* Mg2AuGa3 (Pmm2): r2SCAN meta-GGA N(EF) with SOC 0.27 per eV per atom